Relaxed structures from a DFT study of F on O's site next to Y on Zr's site in HfZrO4 (Pc)

They can include metastable forms and reference structures, such as a clean host or a free molecule. Learned potentials proposed many of the starting structures, and made any amorphous part.

A periodic cell (FHf24O95YZr23), relaxed in HSE06:
144
Lattice="-5.2703 -10.0914 5.0721 -5.2277 5.0457 -10.1443 5.2845 -5.0457 -10.1443" pbc="T T T"
Zr -0.103 -1.184 -17.744
O -1.36 -4.864 -16.495
O -1.353 0.161 -16.494
O -0.665 -2.204 -15.925
Hf 0.189 -3.947 -15.317
Hf -2.413 -6.227 -15.212
Hf -2.412 -1.178 -15.208
O -3.786 -5.225 -13.955
O -1.132 -4.872 -13.968
O -1.254 0.269 -13.989
O -3.823 -0.207 -13.947
F 0.729 -2.953 -13.457
O -1.924 -2.225 -13.459
O -4.519 -7.909 -13.411
O -1.891 -7.217 -13.41
O -4.55 -2.885 -13.402
Zr -2.752 -8.902 -12.671
Zr -5.386 -6.229 -12.673
Zr -0.117 -6.226 -12.673
Zr -2.761 -3.853 -12.677
Zr -2.753 1.175 -12.68
Zr 2.597 -3.926 -12.643
Y -0.133 -1.117 -12.617
O -4.003 -10.28 -11.409
O -1.377 -9.898 -11.403
O -4.014 -5.237 -11.405
O 1.268 -5.226 -11.415
O -1.373 -4.856 -11.414
O 3.89 -4.876 -11.387
O -4.013 -0.179 -11.404
O -1.409 0.237 -11.344
O -3.323 -7.893 -10.875
O -5.954 -7.24 -10.867
O -0.687 -7.229 -10.871
O -3.337 -2.85 -10.872
O 1.893 -2.82 -10.943
O -5.956 -2.19 -10.858
O -3.338 2.211 -10.862
O -0.735 -2.211 -10.733
Hf -2.428 -11.262 -10.151
Hf -5.059 -8.921 -10.134
Hf 0.194 -8.92 -10.142
Hf -2.428 -6.215 -10.148
Hf 2.83 -6.242 -10.124
Hf -5.056 -3.878 -10.148
Hf 0.205 -3.871 -10.123
Hf -2.429 -1.178 -10.114
Hf -5.049 1.171 -10.137
O -3.769 -10.231 -8.902
O -1.167 -9.932 -8.876
O -3.806 -5.229 -8.879
O 1.456 -5.228 -8.875
O -6.432 -4.86 -8.875
O -1.182 -4.861 -8.873
O 4.083 -4.874 -8.88
O -3.813 -0.174 -8.874
O -6.441 0.174 -8.885
O -1.175 0.189 -8.841
O -1.962 -12.289 -8.339
O -4.547 -7.916 -8.326
O 0.717 -7.914 -8.344
O -7.18 -7.19 -8.3
O -1.903 -7.22 -8.346
O 3.35 -7.23 -8.332
O -4.537 -2.877 -8.344
O 0.726 -2.878 -8.32
O -7.175 -2.177 -8.335
O -1.935 -2.152 -8.269
O -4.537 2.163 -8.316
Zr -0.143 -11.278 -7.601
Zr -2.761 -8.897 -7.591
Zr 2.473 -8.91 -7.613
Zr -5.395 -6.227 -7.594
Zr -0.14 -6.229 -7.599
Zr -8.023 -3.868 -7.602
Zr -2.768 -3.866 -7.597
Zr 2.501 -3.867 -7.593
Zr -5.401 -1.204 -7.634
Zr -0.136 -1.187 -7.59
Zr -2.754 1.182 -7.597
O -4.019 -0.216 -6.358
O 1.239 -10.29 -6.338
O -3.95 -10.195 -6.26
O -1.37 -9.901 -6.332
O -9.28 -5.222 -6.326
O -4.026 -5.209 -6.333
O 1.238 -5.233 -6.335
O -1.389 -4.858 -6.331
O -6.654 -4.849 -6.328
O -1.396 0.188 -6.304
O -0.731 -12.3 -5.812
O 1.912 -7.907 -5.814
O -3.342 -7.849 -5.797
O -5.955 -7.209 -5.768
O -0.707 -7.231 -5.794
O -8.592 -2.855 -5.787
O -3.329 -2.862 -5.774
O 1.93 -2.866 -5.783
O -5.96 -2.183 -5.802
O -0.694 -2.187 -5.768
O -3.352 2.174 -5.773
Hf 0.194 -13.957 -5.057
Hf -2.45 -11.249 -5.074
Hf 0.189 -8.916 -5.072
Hf -7.697 -6.218 -5.069
Hf -2.441 -6.206 -5.062
Hf -5.074 -3.865 -5.067
Hf 0.191 -3.885 -5.072
Hf -2.43 -1.19 -5.06
Hf -5.064 -8.893 -5.04
O -3.821 -10.275 -3.77
O -1.197 -9.917 -3.807
O -9.076 -5.224 -3.8
O -3.829 -5.22 -3.802
O -6.451 -4.856 -3.799
O -1.201 -4.852 -3.799
O -3.8 -0.141 -3.819
O -1.164 0.164 -3.781
O -1.922 -12.28 -3.278
O -7.184 -7.216 -3.254
O -1.931 -7.215 -3.258
O -4.545 -2.857 -3.265
O 0.709 -2.881 -3.268
O -4.548 -7.909 -3.243
O -1.924 -2.166 -3.241
Zr -2.778 -8.908 -2.517
Zr -5.411 -6.22 -2.53
Zr -0.154 -6.229 -2.529
Zr -2.779 -3.865 -2.53
Zr -0.123 -1.21 -2.519
O -1.41 -9.913 -1.257
O -4.038 -5.231 -1.261
O -1.411 -4.861 -1.261
O -4.037 -10.28 -1.242
O -3.351 -7.907 -0.71
O -5.979 -7.234 -0.72
O -3.35 -2.865 -0.714
O -0.721 -2.194 -0.713
Hf -2.454 -11.272 0.017
Hf -5.081 -8.917 0.006
Hf -2.459 -6.218 -0.002
O -3.83 -10.272 1.277
O -3.839 -5.228 1.263
O -4.578 -7.918 1.815

A periodic cell (FHf24O95YZr23, charge -2), relaxed in HSE06:
144
Lattice="-5.2703 -10.0914 5.0721 -5.2277 5.0457 -10.1443 5.2845 -5.0457 -10.1443" pbc="T T T"
Zr -0.092 -1.184 -17.738
O -1.36 -4.875 -16.532
O -1.36 0.173 -16.491
O -0.684 -2.209 -15.963
Hf 0.191 -3.948 -15.37
Hf -2.413 -6.222 -15.215
Hf -2.406 -1.173 -15.215
O -3.8 -5.233 -13.954
O -1.186 -4.799 -14.022
O -3.819 -0.205 -13.951
O -1.239 0.246 -13.979
F 0.891 -2.684 -13.832
O -1.933 -2.213 -13.451
O -4.521 -7.914 -13.406
O -1.884 -7.193 -13.424
O -4.547 -2.889 -13.399
Zr -2.735 -8.877 -12.673
Zr -5.38 -6.236 -12.669
Zr -0.089 -6.063 -12.653
Zr -2.76 -3.858 -12.69
Zr -2.744 1.173 -12.687
Zr 2.388 -3.909 -12.557
Y -0.127 -1.2 -12.584
O -4.018 -10.278 -11.398
O -1.401 -9.922 -11.395
O -4.025 -5.234 -11.403
O -1.426 -4.904 -11.398
O 3.928 -4.861 -11.394
O -4.006 -0.186 -11.423
O -1.397 0.236 -11.354
O 1.399 -5.489 -11.3
O -3.331 -7.895 -10.881
O -3.334 -2.856 -10.872
O -5.956 -2.195 -10.864
O -3.316 2.195 -10.86
O -5.945 -7.231 -10.846
O -0.693 -7.246 -10.841
O 1.952 -2.836 -10.815
O -0.74 -2.191 -10.682
Hf -5.056 -3.879 -10.154
Hf 0.233 -3.914 -10.243
Hf -5.049 1.162 -10.165
Hf -2.447 -11.296 -10.121
Hf -5.062 -8.929 -10.122
Hf 0.189 -8.914 -10.139
Hf 2.881 -6.257 -10.114
Hf -2.431 -6.239 -10.13
Hf -2.424 -1.182 -10.121
O -3.761 -10.19 -8.897
O -1.169 -9.922 -8.869
O -3.815 -5.23 -8.874
O -6.434 -4.857 -8.874
O -1.19 -4.857 -8.888
O 4.091 -4.873 -8.872
O -3.828 -0.182 -8.9
O -6.448 0.173 -8.91
O -1.172 0.185 -8.861
O 1.454 -5.236 -8.849
O -4.54 -2.882 -8.35
O -4.542 2.169 -8.364
O -1.949 -12.27 -8.306
O -4.543 -7.897 -8.32
O 0.704 -7.923 -8.32
O -7.174 -7.19 -8.3
O -1.907 -7.213 -8.318
O 3.359 -7.236 -8.299
O 0.728 -2.873 -8.311
O -7.176 -2.181 -8.349
O -1.959 -2.135 -8.254
Zr -5.407 -1.207 -7.657
Zr -0.165 -11.3 -7.604
Zr -2.758 -8.902 -7.588
Zr 2.458 -8.915 -7.624
Zr -5.388 -6.212 -7.588
Zr -0.135 -6.201 -7.618
Zr -8.02 -3.87 -7.602
Zr -2.759 -3.867 -7.605
Zr 2.474 -3.864 -7.606
Zr -0.135 -1.208 -7.605
Zr -2.753 1.177 -7.643
O -4.015 -0.222 -6.396
O 1.242 -10.287 -6.336
O -3.942 -10.213 -6.259
O -1.363 -9.885 -6.325
O -9.261 -5.237 -6.331
O -4.02 -5.201 -6.322
O 1.235 -5.23 -6.323
O -1.385 -4.853 -6.339
O -6.647 -4.843 -6.325
O -1.401 0.193 -6.331
O -3.339 2.185 -5.905
O -0.696 -12.263 -5.765
O -3.339 -7.854 -5.783
O 1.916 -7.911 -5.804
O -5.946 -7.208 -5.774
O -0.701 -7.217 -5.779
O -8.586 -2.861 -5.793
O -3.319 -2.858 -5.776
O 1.934 -2.868 -5.771
O -5.957 -2.176 -5.816
O -0.693 -2.188 -5.776
Hf 0.188 -13.969 -5.076
Hf -5.062 -8.9 -5.05
Hf 0.191 -8.912 -5.08
Hf -7.692 -6.213 -5.076
Hf -2.44 -6.198 -5.063
Hf 0.19 -3.874 -5.062
Hf -2.427 -1.165 -5.064
Hf -2.427 -11.232 -5.046
Hf -5.053 -3.827 -5.032
O -3.854 -0.142 -3.869
O -3.818 -10.264 -3.767
O -1.194 -9.904 -3.796
O -9.062 -5.214 -3.803
O -3.829 -5.218 -3.792
O -1.201 -4.855 -3.809
O -6.445 -4.848 -3.794
O -1.173 0.132 -3.825
O -7.171 -7.22 -3.283
O -1.936 -7.215 -3.255
O 0.713 -2.875 -3.265
O -4.526 -2.826 -3.251
O -1.921 -2.171 -3.253
O -1.919 -12.261 -3.239
O -4.555 -7.91 -3.241
Zr -2.787 -8.904 -2.508
Zr -5.423 -6.22 -2.525
Zr -0.159 -6.227 -2.541
Zr -2.805 -3.835 -2.512
Zr -0.149 -1.172 -2.539
O -1.416 -9.911 -1.252
O -4.053 -5.254 -1.26
O -1.403 -4.884 -1.283
O -4.043 -10.287 -1.242
O -3.353 -7.913 -0.706
O -5.981 -7.239 -0.706
O -0.708 -2.212 -0.744
O -3.288 -2.969 -0.633
Hf -2.453 -11.274 0.015
Hf -5.105 -8.933 0.011
Hf -2.47 -6.212 -0.015
O -3.827 -10.272 1.274
O -3.848 -5.254 1.27
O -4.578 -7.937 1.824

A periodic cell (FHf24O95YZr23), relaxed in DD-r2SCAN (20.5% exact exchange):
144
Lattice="-5.2573 -10.0683 5.0593 -5.2122 5.0342 -10.1186 5.2723 -5.0342 -10.1186" pbc="T T T"
Zr -0.098 -1.179 -17.701
O -1.345 -4.849 -16.454
O -1.337 0.166 -16.452
O -0.654 -2.194 -15.869
Hf 0.193 -3.938 -15.277
Hf -2.404 -6.21 -15.175
Hf -2.401 -1.173 -15.169
O -1.251 0.273 -13.956
O -3.782 -5.221 -13.923
O -1.134 -4.85 -13.935
O -3.816 -0.213 -13.915
O -4.513 -7.902 -13.368
O -1.891 -7.187 -13.366
F 0.723 -2.961 -13.413
O -4.543 -2.889 -13.357
O -1.924 -2.208 -13.414
Zr -2.741 -8.883 -12.641
Zr -5.368 -6.212 -12.642
Zr -0.113 -6.21 -12.643
Zr 2.592 -3.917 -12.614
Zr -2.75 -3.846 -12.646
Y -0.124 -1.118 -12.588
Zr -2.741 1.172 -12.648
O -3.981 -10.259 -11.381
O -1.362 -9.871 -11.375
O -3.991 -5.228 -11.376
O 1.275 -5.217 -11.386
O 3.89 -4.86 -11.36
O -1.357 -4.839 -11.385
O -3.991 -0.182 -11.375
O -1.393 0.241 -11.316
O 1.891 -2.814 -10.907
O -3.308 -7.878 -10.835
O -5.932 -7.218 -10.827
O -0.679 -7.207 -10.831
O -3.321 -2.847 -10.831
O -5.933 -2.179 -10.816
O -3.323 2.202 -10.82
O -0.725 -2.199 -10.692
Hf -2.42 -11.233 -10.127
Hf -5.043 -8.902 -10.109
Hf 0.196 -8.901 -10.118
Hf -2.419 -6.198 -10.123
Hf 2.825 -6.224 -10.1
Hf -5.04 -3.87 -10.123
Hf 0.206 -3.864 -10.098
Hf -2.421 -1.171 -10.09
Hf -5.034 1.167 -10.112
O -3.762 -10.213 -8.885
O -1.17 -9.9 -8.857
O -3.802 -5.224 -8.86
O 1.446 -5.223 -8.857
O 4.066 -4.853 -8.861
O -6.421 -4.841 -8.856
O -1.185 -4.841 -8.854
O -3.809 -0.18 -8.855
O -6.43 0.183 -8.865
O -1.178 0.197 -8.824
O -1.963 -12.247 -8.308
O -4.541 -7.908 -8.295
O 0.709 -7.907 -8.312
O -7.166 -7.163 -8.269
O -1.903 -7.191 -8.315
O 3.335 -7.2 -8.3
O -4.531 -2.881 -8.311
O 0.719 -2.882 -8.288
O -7.162 -2.16 -8.303
O -4.533 2.147 -8.282
O -1.937 -2.135 -8.238
Zr -0.14 -11.249 -7.584
Zr -2.75 -8.877 -7.574
Zr 2.469 -8.891 -7.595
Zr -5.377 -6.21 -7.576
Zr -0.136 -6.212 -7.581
Zr -7.998 -3.86 -7.584
Zr -2.757 -3.858 -7.579
Zr 2.497 -3.859 -7.574
Zr -5.384 -1.199 -7.615
Zr -0.132 -1.182 -7.574
Zr -2.744 1.178 -7.579
O 1.245 -10.27 -6.322
O -1.356 -9.874 -6.317
O -9.245 -5.213 -6.311
O -4.005 -5.201 -6.317
O 1.245 -5.224 -6.318
O -6.626 -4.832 -6.312
O -1.374 -4.842 -6.316
O -3.998 -0.218 -6.341
O -1.381 0.192 -6.29
O -3.931 -10.173 -6.247
O -0.724 -12.267 -5.785
O 1.913 -7.893 -5.786
O -3.328 -7.835 -5.769
O -0.7 -7.209 -5.766
O -8.563 -2.852 -5.76
O 1.93 -2.862 -5.755
O -5.938 -2.172 -5.773
O -5.934 -7.187 -5.74
O -3.314 -2.86 -5.746
O -0.687 -2.177 -5.741
O -3.337 2.165 -5.743
Hf -2.442 -11.22 -5.063
Hf 0.19 -8.897 -5.06
Hf -7.676 -6.2 -5.057
Hf -2.434 -6.188 -5.05
Hf -5.059 -3.858 -5.056
Hf 0.192 -3.877 -5.059
Hf 0.194 -13.927 -5.046
Hf -5.05 -8.875 -5.03
Hf -2.422 -1.184 -5.049
O -3.818 -10.258 -3.766
O -1.201 -9.885 -3.801
O -9.059 -5.219 -3.795
O -3.826 -5.215 -3.796
O -6.441 -4.836 -3.793
O -1.204 -4.833 -3.793
O -3.798 -0.149 -3.812
O -1.168 0.172 -3.777
O -1.923 -12.24 -3.26
O -4.543 -7.902 -3.224
O -7.172 -7.187 -3.234
O -1.933 -7.186 -3.239
O -4.54 -2.861 -3.246
O 0.699 -2.885 -3.248
O -1.927 -2.148 -3.222
Zr -2.768 -8.889 -2.513
Zr -5.395 -6.204 -2.525
Zr -0.151 -6.213 -2.523
Zr -2.77 -3.856 -2.525
Zr -0.122 -1.204 -2.515
O -1.397 -9.885 -1.255
O -4.018 -5.221 -1.258
O -1.398 -4.845 -1.258
O -4.017 -10.259 -1.24
O -3.336 -7.892 -0.695
O -5.958 -7.212 -0.705
O -3.336 -2.862 -0.699
O -0.714 -2.182 -0.697
Hf -2.447 -11.243 0.015
Hf -5.067 -8.898 0.005
Hf -2.452 -6.201 -0.003
O -3.828 -10.255 1.269
O -3.837 -5.223 1.256
O -4.574 -7.911 1.821

A periodic cell (FHf24O95YZr23, charge -2), relaxed in DD-r2SCAN (20.5% exact exchange):
144
Lattice="-5.2573 -10.0683 5.0593 -5.2122 5.0342 -10.1186 5.2723 -5.0342 -10.1186" pbc="T T T"
Zr -0.087 -1.178 -17.695
O -1.347 -4.86 -16.493
O -1.345 0.179 -16.45
O -0.677 -2.199 -15.914
Hf 0.196 -3.937 -15.336
Hf -2.404 -6.204 -15.18
Hf -2.396 -1.167 -15.178
O -1.185 -4.777 -13.99
O -3.796 -5.227 -13.923
O -3.814 -0.209 -13.921
O -1.238 0.251 -13.948
F 0.899 -2.675 -13.81
O -4.515 -7.905 -13.363
O -1.884 -7.163 -13.382
O -4.541 -2.891 -13.356
O -1.932 -2.197 -13.408
Zr -2.75 -3.85 -12.66
Zr -2.733 1.171 -12.656
Zr -2.726 -8.856 -12.642
Zr -5.363 -6.218 -12.638
Zr -0.089 -6.05 -12.625
Y -0.117 -1.203 -12.555
Zr 2.381 -3.893 -12.527
O -3.997 -10.255 -11.37
O -1.389 -9.895 -11.366
O -4.006 -5.223 -11.375
O -1.416 -4.89 -11.37
O 3.924 -4.844 -11.366
O -3.985 -0.188 -11.396
O 1.402 -5.48 -11.279
O -1.382 0.24 -11.329
O -3.318 -7.878 -10.843
O -5.924 -7.207 -10.806
O -0.688 -7.225 -10.804
O -3.319 -2.851 -10.833
O 1.959 -2.836 -10.766
O -5.935 -2.183 -10.824
O -3.301 2.186 -10.819
O -0.728 -2.176 -10.639
Hf 0.234 -3.904 -10.219
Hf -2.443 -11.267 -10.097
Hf -5.048 -8.909 -10.098
Hf 0.189 -8.895 -10.115
Hf -2.425 -6.22 -10.106
Hf 2.874 -6.24 -10.09
Hf -5.043 -3.87 -10.129
Hf -2.416 -1.174 -10.099
Hf -5.036 1.159 -10.142
O -3.755 -10.169 -8.878
O -1.172 -9.89 -8.851
O -3.811 -5.222 -8.857
O 4.074 -4.853 -8.854
O -6.425 -4.837 -8.856
O -1.193 -4.836 -8.871
O -3.826 -0.189 -8.884
O -6.438 0.182 -8.892
O 1.445 -5.229 -8.835
O -1.175 0.194 -8.845
O -1.951 -12.227 -8.273
O -4.537 -7.887 -8.29
O 0.695 -7.913 -8.29
O -7.161 -7.162 -8.27
O -1.908 -7.182 -8.289
O 3.343 -7.206 -8.268
O -4.535 -2.886 -8.319
O 0.719 -2.877 -8.276
O -7.164 -2.164 -8.319
O -4.538 2.154 -8.335
O -1.962 -2.116 -8.224
Zr -0.161 -11.269 -7.586
Zr -2.748 -8.881 -7.571
Zr 2.454 -8.894 -7.609
Zr -5.372 -6.195 -7.572
Zr -0.132 -6.183 -7.601
Zr -7.997 -3.86 -7.586
Zr -2.748 -3.856 -7.588
Zr 2.471 -3.855 -7.59
Zr -5.391 -1.2 -7.641
Zr -0.133 -1.202 -7.589
Zr -2.743 1.174 -7.629
O -3.995 -0.223 -6.382
O 1.248 -10.264 -6.322
O -1.349 -9.857 -6.31
O -9.228 -5.227 -6.317
O -4 -5.192 -6.308
O 1.242 -5.22 -6.31
O -6.62 -4.825 -6.31
O -1.373 -4.836 -6.323
O -1.388 0.198 -6.319
O -3.921 -10.193 -6.245
O -3.325 2.18 -5.889
O 1.915 -7.895 -5.778
O -3.326 -7.84 -5.756
O -0.695 -7.194 -5.752
O -8.559 -2.856 -5.767
O -5.937 -2.164 -5.79
O -0.688 -2.176 -5.75
O -0.688 -12.228 -5.737
O -5.926 -7.186 -5.748
O -3.307 -2.854 -5.749
O 1.934 -2.864 -5.744
Hf 0.188 -13.937 -5.065
Hf 0.191 -8.891 -5.069
Hf -7.671 -6.195 -5.065
Hf -2.434 -6.179 -5.052
Hf 0.19 -3.864 -5.052
Hf -2.422 -1.157 -5.055
Hf -2.418 -11.203 -5.034
Hf -5.048 -8.881 -5.042
Hf -5.041 -3.82 -5.024
O -3.851 -0.142 -3.864
O -3.815 -10.246 -3.763
O -1.198 -9.871 -3.79
O -9.045 -5.208 -3.798
O -3.826 -5.21 -3.787
O -6.436 -4.828 -3.789
O -1.206 -4.833 -3.803
O -1.18 0.143 -3.82
O -7.159 -7.191 -3.268
O -1.921 -12.219 -3.218
O -4.551 -7.901 -3.225
O -1.939 -7.185 -3.238
O 0.702 -2.876 -3.247
O -4.523 -2.827 -3.234
O -1.927 -2.152 -3.236
Zr -2.779 -8.883 -2.505
Zr -5.408 -6.204 -2.521
Zr -0.157 -6.209 -2.537
Zr -2.795 -3.826 -2.509
Zr -0.151 -1.164 -2.535
O -1.405 -9.882 -1.25
O -4.035 -5.242 -1.26
O -1.392 -4.866 -1.281
O -4.025 -10.265 -1.241
O -3.341 -7.897 -0.694
O -5.963 -7.216 -0.691
O -0.703 -2.2 -0.732
O -3.275 -2.965 -0.617
Hf -2.448 -11.244 0.013
Hf -5.092 -8.913 0.009
Hf -2.465 -6.194 -0.017
O -3.826 -10.253 1.266
O -3.847 -5.247 1.262
O -4.575 -7.928 1.829

A periodic cell (FHf24O95YZr23), relaxed in r2SCAN:
144
Lattice="-5.2808 -10.1022 5.078 -5.2348 5.0511 -10.1561 5.2962 -5.0511 -10.1561" pbc="T T T"
Zr -0.096 -1.183 -17.769
O -1.353 -4.864 -16.512
O -1.346 0.166 -16.51
O -0.657 -2.204 -15.926
Hf 0.195 -3.952 -15.336
Hf -2.413 -6.231 -15.234
Hf -2.41 -1.177 -15.229
O -3.793 -5.24 -13.975
O -1.134 -4.863 -13.986
O -3.828 -0.216 -13.967
O -1.252 0.278 -14.008
F 0.722 -2.971 -13.461
O -1.935 -2.211 -13.464
O -4.536 -7.931 -13.418
O -1.903 -7.209 -13.416
O -4.565 -2.901 -13.408
Zr -2.752 -8.912 -12.69
Zr -5.39 -6.232 -12.691
Zr -0.112 -6.23 -12.692
Zr -2.76 -3.858 -12.695
Zr 2.605 -3.93 -12.663
Zr -2.752 1.176 -12.699
Y -0.125 -1.118 -12.637
O -4.002 -10.294 -11.42
O -1.372 -9.904 -11.413
O -4.012 -5.245 -11.415
O 1.278 -5.234 -11.426
O -1.366 -4.854 -11.423
O 3.905 -4.876 -11.399
O -4.011 -0.183 -11.414
O -1.402 0.241 -11.357
O -3.322 -7.902 -10.873
O -5.957 -7.245 -10.865
O -0.682 -7.234 -10.868
O -3.335 -2.854 -10.869
O 1.902 -2.822 -10.942
O -5.959 -2.19 -10.855
O -3.337 2.212 -10.859
O -0.727 -2.209 -10.732
Hf -2.43 -11.272 -10.166
Hf 0.198 -8.931 -10.158
Hf -2.428 -6.219 -10.163
Hf -5.061 -3.883 -10.163
Hf -5.055 1.171 -10.153
Hf -5.064 -8.932 -10.149
Hf 2.839 -6.246 -10.14
Hf 0.209 -3.877 -10.137
Hf -2.429 -1.175 -10.13
O -3.775 -10.25 -8.917
O -1.171 -9.931 -8.889
O -3.814 -5.245 -8.893
O 1.458 -5.243 -8.89
O -6.444 -4.855 -8.889
O -1.185 -4.856 -8.886
O 4.089 -4.867 -8.894
O -3.82 -0.183 -8.888
O -6.453 0.186 -8.898
O -1.178 0.2 -8.856
O -1.975 -12.287 -8.339
O -4.565 -7.938 -8.326
O 0.708 -7.936 -8.344
O -7.201 -7.185 -8.3
O -1.916 -7.213 -8.346
O 3.346 -7.222 -8.332
O -4.554 -2.893 -8.343
O 0.718 -2.894 -8.319
O -7.197 -2.165 -8.335
O -1.948 -2.14 -8.27
O -4.556 2.152 -8.315
Zr -0.139 -11.287 -7.614
Zr -2.761 -8.908 -7.604
Zr 2.481 -8.921 -7.626
Zr -5.399 -6.231 -7.607
Zr -0.135 -6.233 -7.612
Zr -8.032 -3.873 -7.615
Zr -2.768 -3.871 -7.61
Zr 2.51 -3.872 -7.605
Zr -5.406 -1.203 -7.647
Zr -0.131 -1.186 -7.604
Zr -2.755 1.182 -7.61
O -4.018 -0.221 -6.362
O 1.248 -10.305 -6.343
O -3.951 -10.209 -6.266
O -1.365 -9.906 -6.337
O -9.289 -5.23 -6.33
O -4.026 -5.219 -6.337
O 1.248 -5.242 -6.339
O -1.383 -4.857 -6.336
O -6.658 -4.848 -6.332
O -1.391 0.193 -6.31
O -0.726 -12.31 -5.803
O -3.342 -7.859 -5.788
O 1.921 -7.917 -5.806
O -5.96 -7.215 -5.759
O -0.703 -7.236 -5.785
O -8.601 -2.859 -5.779
O -3.329 -2.867 -5.765
O 1.939 -2.869 -5.774
O -5.964 -2.182 -5.793
O -0.69 -2.188 -5.76
O -3.352 2.176 -5.764
Hf 0.197 -13.973 -5.067
Hf -2.451 -11.258 -5.084
Hf -5.07 -8.904 -5.05
Hf 0.192 -8.927 -5.081
Hf -7.708 -6.221 -5.078
Hf -2.443 -6.209 -5.071
Hf -5.08 -3.871 -5.077
Hf 0.194 -3.89 -5.081
Hf -2.431 -1.188 -5.07
O -3.829 -10.296 -3.778
O -1.201 -9.916 -3.814
O -9.094 -5.239 -3.808
O -3.838 -5.236 -3.81
O -6.465 -4.85 -3.806
O -1.204 -4.846 -3.807
O -3.81 -0.151 -3.827
O -1.168 0.175 -3.791
O -1.936 -12.279 -3.272
O -1.945 -7.208 -3.252
O -4.564 -2.873 -3.259
O 0.699 -2.897 -3.262
O -4.566 -7.931 -3.237
O -7.207 -7.209 -3.248
O -1.939 -2.152 -3.234
Zr -2.779 -8.918 -2.525
Zr -5.418 -6.225 -2.537
Zr -0.151 -6.234 -2.536
Zr -2.781 -3.869 -2.537
Zr -0.121 -1.208 -2.527
O -1.406 -9.918 -1.255
O -4.039 -5.239 -1.26
O -1.407 -4.86 -1.26
O -4.038 -10.294 -1.241
O -3.352 -7.916 -0.696
O -5.985 -7.239 -0.705
O -3.352 -2.869 -0.7
O -0.718 -2.193 -0.698
Hf -2.457 -11.281 0.013
Hf -5.089 -8.928 0.002
Hf -2.461 -6.221 -0.006
O -3.84 -10.292 1.274
O -3.849 -5.243 1.261
O -4.597 -7.939 1.827
